First-principles data

crystal  space group  case  method  remark  result
monoclinic tungstia  P21/c  -  DFT-PBE  -  direction-averaged hole mass mh (harmonic mean) 1.822 m_0
Ca2PbF6  P-3m1  -  DFT-PBEsol  -  direction-averaged hole mass mh (harmonic mean) 4.878 m_0
CaMgAsI  Pmm2  -  DFT-PBEsol  doubtful  direction-averaged hole mass mh (harmonic mean) 1.900 m_0
CdZnGa4O8  F-43m  +2.4% strain along the [110] axis, no transverse cell relaxation  DFT-PBE  doubtful  direction-averaged hole mass mh (harmonic mean) 1.957 m_0
In4Ga3AlN8  Pm  -  DFT-PBE  -  direction-averaged hole mass mh (harmonic mean) 0.218 m_0
In2GaAlN4  Cm  -  r²SCAN+D3(BJ)  -  direction-averaged hole mass mh (harmonic mean) 0.325 m_0
defect chalcopyrite mercury selenogallate  I-4  [001] axis strained uniaxially by +0.75%  DFT-PBEsol  -  direction-averaged hole mass mh (harmonic mean) 0.210 m_0; strain energy Es 0.110 meV/atom; axial stress under uniaxial loading (tensile positive) 0.228 GPa
ordered Cd0.2Zn0.8S  R3m  [0001] axis strained uniaxially by +2.25%  DFT-PBEsol  -  direction-averaged hole mass mh (harmonic mean) 0.512 m_0; strain energy Es 3.470 meV/atom; axial stress under uniaxial loading (tensile positive) 2.586 GPa